Simulation summary

1. PtNi₃Ge₂Si₂ (Pm, No. 6), neutral Si antisite on the Ni site (site 1 of 3), 32-atom supercell, referenced to the pure elements: MACE-MPA-0 (machine-learned potential) E_f 2.22 eV